DFT results

r²SCAN predicts that In2Cu2Au7 [C2/m] has an avg. NN distance at the Cu site (11 neighbors) of 2.952 Å.

r²SCAN predicts that PdCuCoY4 [P2/m] has an avg. NN distance at the Cu site (11 neighbors) of 3.101 Å.

r²SCAN predicts that MgCu2Zn6 [C2/m] has an avg. NN distance at the Cu site (11 neighbors) of 2.688 Å.

r²SCAN predicts that CuAuIn3 [P2/m] has an avg. NN distance at the Cu site (11 neighbors) of 2.977 Å.

r²SCAN predicts that Al8Cu2W [C2/m] has an avg. NN distance at the Cu site (11 neighbors) of 2.696 Å.